Simulation summary

| formula | system | functional | remark | result |
|---|---|---|---|---|
| otherwise adsorbate-free Si(001)-(2×1) | reaction Cl* + H* → HCl(g) (recombinative desorption) at the two atoms of one dimer (Si-Cl and C-H), lateral cell area of 2.36 nm² | r²SCAN+rVV10 | this method missed its lab check on barriers | Ea 2.98 eV; reverse activation barrier measured from the adsorbed final state 0.09 eV; overall barrier height, largest energy difference between any state and a later, higher one, counting desorption 3.15 eV |
| Al(CH3)Br2* → AlBr2* + CH3* on Mo(111) | - | rev-vdW-DF2 | - | dTS(Al-C), breaking bond 2.66 Å; rigid-slab imaginary frequency at the first-order saddle point, given as a positive number 56 cm-1; Bader charge on the adsorbate in the transition state (net) -0.61 e; E_ZPE(TS) − E_ZPE(IS) -0.04 eV |